substitutional fluorine impurity (F_O) in amorphous In-Ga-Zn-O of composition In:Ga:Zn = 5:1:6, first shell of the O site before the defect is introduced: Ga at 1.87 Å, Zn at 2.02, 2.10 and 2.14 Å / DD-PBE0 (remark: a learned potential made the glass; not checked against measurements; one site in one model; may include the glass's own relaxation) / E_CBM - E(1−/1+): -0.43 eV
interstitial O in non-crystalline In-Ga oxide of metal ratio In:Ga = 1:5, peroxide configuration when the defect charge is 0, one O coordinated by two Ga (1.95, 1.98 Å), the other by Ga (1.92 Å) and In (2.58 Å) / HSE06 (relaxed in HSE06) (remark: a learned potential made the glass; not checked against measurements, and a related check on crystals missed; the RPA puts such levels lower in energy; one site in one model) / E_CBM - E(2−/0): 1.60 eV
substitutional chlorine impurity (Cl_O) in amorphous In-Ga-Zn-O of composition In:Ga:Zn = 1:3:2, O site, original bond lengths Ga–O 1.79 Å, Zn–O 1.94 and 2.10 Å, In–O 2.41 Å / hybrid DFT (HSE06) (remark: a learned potential made the glass; not checked against measurements; one site in one model; the ion has left its site, so it's more like an interstitial near a neutral vacancy) / E_CBM - E(1−/1+): 0.27 eV
interstitial H in non-crystalline In-Ga oxide of metal ratio In:Ga = 2:1, number of atoms: 180, sample index: 1 / DFT (r2SCAN) (remark: a learned potential made the glass; not checked against measurements; the RPA puts such levels lower in energy) / thermodynamic transition level (+1/-1) below E_C (most favorable site per charge state, only hydride configurations at q = -1): -1.38 eV / (+1/-1) charge transition level below the conduction band minimum, between the most stable site of each charge state: -0.96 eV
self-localized holes in the peroxide configuration (q = +2) in an amorphous Ga-Zn-O network with 5 Ga to every 1 Zn, located within a few Å of an O atom contributing to the VBM, whose bonds were originally 1.81 Å to Ga and 1.88 and 1.96 Å to Zn / DD-PBE0 (remark: a learned potential made the glass; not checked against measurements, and a related check on crystals missed; one site in one model) / E_CBM - E(0/2+): 3.32 eV / E(0/2+) - E_VBM: 1.36 eV
interstitial O in amorphous InGaZnO4 of low density (5.24 g/cm³), at a site where it rests at charge 0 as a peroxide ion, with O bonded to In at 2.18 Å, In at 2.21 Å, and O bonded to Ga at 1.96 Å, In at 2.22 Å / hybrid DFT (HSE06) (remark: a learned potential made the glass; not checked against measurements, and a related check on crystals missed; the RPA puts such levels lower in energy; one site in one model) / E_CBM - E(2−/0): 1.34 eV
interstitial H in amorphous In-Ga-Zn oxide (In:Ga:Zn = 1:3:6), 154-atom sample no. 1 / HISS (remark: a learned potential made the glass; not checked against measurements) / thermodynamic transition level (+1/-1) below E_C (most favorable site per charge state, only hydride configurations at q = -1): -0.03 eV / (+1/-1) charge transition level below the conduction band minimum, between the most stable site of each charge state: 0.02 eV
H interstitial in 3:2:1 (In:Ga:Zn) amorphous In-Ga-Zn oxide, number of atoms: 174, sample index: 4 / DFT (r2SCAN) (remark: a learned potential made the glass; not checked against measurements; the RPA puts such levels lower in energy; the trap may ionise in a larger cell) / (+1/-1) charge transition level below the conduction band minimum, between the most stable site of each charge state: -0.88 eV
molecular O2 trapped interstitially in an amorphous In/Ga/Zn oxide, In:Ga:Zn = 3:1:1, averaged over void-adjacent sites / HSE06 (relaxed in HSE06) (remark: a learned potential made the glass; not checked against measurements, and a related check on crystals missed) / E_CBM - E(2−/0): 0.23 eV / E_CBM - E(1−/0): 0.35 eV / E_CBM - E(2−/1−): 0.10 eV
N-for-O substitution in amorphous In-Zn oxide with 5 In to every 1 Zn, O site, originally CN = 3 with r(O–In) = 2.04, 2.11, 2.15 Å / DD-PBE0 (remark: a learned potential made the glass; not checked against measurements, and a related check on crystals missed; one site in one model) / E_CBM - E(1−/1+): 0.86 eV / E(1−/1+) - E_VBM: 1.52 eV
interstitial O in amorphous Ga-Zn oxide (Ga:Zn = 1:1), at a site where it rests at charge 0 as a peroxide ion, with O bonded to Ga at 1.91 Å, Zn at 2.00 Å, and O bonded to Ga at 1.89 Å, Zn at 2.32 Å / HSE06 (relaxed in HSE06) (remark: a learned potential made the glass; not checked against measurements, and a related check on crystals missed; one site in one model; a lower form of another sort isn't counted) / E_CBM - E(1−/0): 0.92 eV / E_CBM - E(2−/1−): 2.05 eV / E(1−/0) - E_VBM: 2.03 eV / E(2−/1−) - E_VBM: 0.90 eV
H interstitial in 10:1:1 (In:Ga:Zn) amorphous In-Ga-Zn oxide, number of atoms: 177, sample index: 5 / hybrid DFT (HSE06) (remark: a learned potential made the glass; not checked against measurements; the RPA puts such levels lower in energy) / thermodynamic transition level (+1/-1) below E_C (most favorable site per charge state, only hydride configurations at q = -1): -1.40 eV / (+1/-1) charge transition level below the conduction band minimum, between the most stable site of each charge state: -1.04 eV
interstitial H in amorphous In2O3, 180-atom sample no. 5 / HSE06 (relaxed in HSE06) (remark: a learned potential made the glass; not checked against measurements; the RPA puts such levels lower in energy) / thermodynamic transition level (+1/-1) below E_C (most favorable site per charge state, only hydride configurations at q = -1): -1.35 eV / (+1/-1) charge transition level below the conduction band minimum, between the most stable site of each charge state: -0.94 eV
N on O's site in amorphous In-Ga-Zn oxide (In:Ga:Zn = 2:1:2), mean over sites / hybrid DFT (HSE06) (remark: a learned potential made the glass; not checked against measurements, and a related check on crystals missed; the RPA puts such levels lower in energy) / E_CBM - E(1−/1+): 0.64 eV
N on O's site in amorphous In-Zn oxide (In:Zn = 2:1), at an O site originally bonded to In at 2.13 Å, In at 2.17 Å, In at 2.18 Å, In at 2.24 Å / HISS (remark: a learned potential made the glass; not checked against measurements, and a related check on crystals missed; one site in one model) / E_CBM - E(1−/1+): 0.55 eV / E(1−/1+) - E_VBM: 2.14 eV
an adatom of K on free-standing monolayer h-BN / dielectric-dependent range-separated hybrid r2SCAN (remark: the conduction band edge is a weakly bound state; such values missed their lab check) / E_CBM - E(0/1+): 3.17 eV
substitutional nitrogen impurity (N_O) in amorphous In-Ga-Zn-O of composition In:Ga:Zn = 1:4:1, O site, originally CN = 3 with r(O–Ga) = 1.83, 1.87, 1.97 Å / HSE06 (relaxed in HSE06) (remark: a learned potential made the glass; not checked against measurements, and a related check on crystals missed; the RPA puts such levels lower in energy; one site in one model) / E_CBM - E(1−/1+): 1.34 eV
N on O's site in amorphous In-Zn oxide (In:Zn = 1:1), at an O site originally bonded to Zn at 1.95 Å, In at 2.07 Å, Zn at 2.08 Å, In at 2.14 Å / DFT (r2SCAN) (remark: a learned potential made the glass; not checked against measurements, and a related check on crystals missed; the RPA puts such levels lower in energy; one site in one model) / E_CBM - E(1−/1+): 0.66 eV
F-for-O substitution in amorphous Ga-Zn oxide with 1 Ga to every 5 Zn, first shell of the O site before the defect is introduced: Ga at 1.87 Å, Zn at 2.02, 2.03 and 2.12 Å / DD-PBE0 (remark: a learned potential made the glass; not checked against measurements; one site in one model; the ion has left its site, so it's more like an interstitial near a neutral vacancy) / E_CBM - E(1−/1+): 0.07 eV
molecular O2 trapped interstitially in an amorphous In/Ga/Zn oxide, In:Ga:Zn = 4:1:1, site next to a void, relaxing at q = 0 to triplet O2 with one O–In bond of 2.48 Å and no metal bond on the other O / hybrid DFT (HSE06) (remark: a learned potential made the glass; not checked against measurements, and a related check on crystals missed; one site in one model; includes a lasting rearrangement of the glass) / E_CBM - E(2−/0): 0.43 eV / E_CBM - E(1−/0): 0.60 eV / E_CBM - E(2−/1−): 0.25 eV
interstitial O in amorphous Ga2O3, at a site where it rests at charge 0 as a peroxide ion, with O bonded to Ga at 1.93 Å, Ga at 1.96 Å, and O bonded to Ga at 2.03 Å, Ga at 2.12 Å / DD-PBE0 (remark: a learned potential made the glass; not checked against measurements, and a related check on crystals missed; a single hole may be bound too weakly; one site in one model; a lower form of another sort isn't counted) / E_CBM - E(1−/0): 1.74 eV / E_CBM - E(2−/1−): 2.86 eV / E(1−/0) - E_VBM: 2.99 eV / E(2−/1−) - E_VBM: 1.87 eV
interstitial H in non-crystalline Ga-Zn oxide of metal ratio Ga:Zn = 1:2, mean of the values at the individual sites / HSE06 (relaxed in HSE06) (remark: a learned potential made the glass; not checked against measurements; the RPA puts such levels lower in energy; some of its traps are shallow in r2SCAN, and may ionise in a larger cell) / E_CBM - E(1−/1+): -0.33 eV / energy separation E_C − E_T for the +1/-1 transition, each charge state having made any downhill hop: -0.32 eV
N-for-O substitution in amorphous In-Ga oxide with 1 In to every 1 Ga, at the oxygen site bound to gallium at 1.88 and 1.90 Å and to indium at 2.18 Å before defect formation / HSE06 (relaxed in HSE06) (remark: a learned potential made the glass; not checked against measurements, and a related check on crystals missed; one site in one model; may include the glass's own relaxation) / E_CBM - E(0/1+): 0.30 eV / E_CBM - E(1−/0): 1.13 eV / E(1−/1+) - E_VBM: 1.94 eV / E(0/1+) - E_VBM: 2.35 eV / E(1−/0) - E_VBM: 1.52 eV
substitutional fluorine impurity (F_O) in amorphous In-Ga-Zn-O of composition In:Ga:Zn = 5:1:3, 3-site average, replaced O surrounded by 3 In and 1 Zn / hybrid DFT (HSE06) (remark: a learned potential made the glass; not checked against measurements; some sites trap no further electrons; some of its traps are shallow in r2SCAN, and may ionise in a larger cell) / E_CBM - E(1−/1+): -0.92 eV
H interstitial in 3:1:2 (In:Ga:Zn) amorphous In-Ga-Zn oxide, sample-averaged value / HSE06 (relaxed in HSE06) (remark: a learned potential made the glass; not checked against measurements; the RPA puts such levels lower in energy; some of its traps are shallow in r2SCAN, and may ionise in a larger cell) / (+1/-1) charge transition level below the conduction band minimum, between the most stable site of each charge state: -0.79 eV
substitutional fluorine impurity (F_O) in amorphous In-Ga-Zn-O of composition In:Ga:Zn = 2:3:1, at the oxygen site bound to gallium at 1.85 and 2.02 Å and to indium at 2.09 Å before defect formation / DD-PBE0 (remark: a learned potential made the glass; not checked against measurements; one site in one model) / E_CBM - E(1−/1+): -0.87 eV
interstitial O in non-crystalline In-Ga oxide of metal ratio In:Ga = 3:1, at a site where it relaxes in charge state 0 to a peroxide ion, with O–In bonds of 2.23 and 2.24 Å on one O and 2.07 and 2.17 Å on the other / DD-PBE0 (remark: a learned potential made the glass; not checked against measurements, and a related check on crystals missed; a single hole may be bound too weakly; one site in one model) / E_CBM - E(1−/0): 0.40 eV / E_CBM - E(2−/1−): 1.59 eV / E(1−/0) - E_VBM: 2.61 eV / E(2−/1−) - E_VBM: 1.43 eV
interstitial O in amorphous In-Ga oxide (In:Ga = 1:2), at a site where it rests at charge 0 as a peroxide ion, with O bonded to Ga at 1.91 Å, Ga at 1.94 Å, and O bonded to Ga at 1.99 Å, Ga at 2.03 Å / DFT (r2SCAN) (remark: a learned potential made the glass; not checked against measurements, and a related check on crystals missed; the RPA puts such levels lower in energy; one site in one model) / E_CBM - E(2−/0): 0.85 eV
N on O's site in amorphous In-Ga-Zn oxide (In:Ga:Zn = 2:1:1), at an O site originally bonded to In at 2.10 Å, In at 2.17 Å, In at 2.19 Å, In at 2.38 Å / HSE06 (relaxed in HSE06) (remark: a learned potential made the glass; not checked against measurements, and a related check on crystals missed; the RPA puts such levels lower in energy; one site in one model; includes a lasting rearrangement of the glass) / E_CBM - E(1−/1+): 1.07 eV
N-for-O substitution in amorphous In-Zn oxide with 1 In to every 5 Zn, at the oxygen site with four zinc nearest neighbours at 1.94, 1.96, 1.96 and 2.03 Å prior to defect formation / DFT (r2SCAN) (remark: a learned potential made the glass; not checked against measurements, and a related check on crystals missed; a single hole may be bound too weakly; one site in one model) / E_CBM - E(0/1+): 0.84 eV / E_CBM - E(1−/0): 0.34 eV / E(0/1+) - E_VBM: 0.20 eV / E(1−/0) - E_VBM: 0.71 eV
molecular O2 trapped interstitially in an amorphous In/Ga/Zn oxide, In:Ga:Zn = 4:2:3, at a void-edge site hosting molecular O2 (S = 1) at q = 0, neither O coordinated to a metal / hybrid DFT (HSE06) (remark: a learned potential made the glass; not checked against measurements, and a related check on crystals missed; one site in one model) / E_CBM - E(2−/0): 0.75 eV / E_CBM - E(1−/0): 1.03 eV / E_CBM - E(2−/1−): 0.47 eV
substitutional nitrogen impurity (N_O) in amorphous In-Ga-Zn-O of composition In:Ga:Zn = 1:1:2, at the oxygen site bound to gallium at 1.80 and 1.88 Å and to zinc at 1.96 Å before defect formation / hybrid DFT (HSE06) (remark: a learned potential made the glass; not checked against measurements, and a related check on crystals missed; the RPA puts such levels lower in energy; one site in one model) / E_CBM - E(1−/1+): 1.18 eV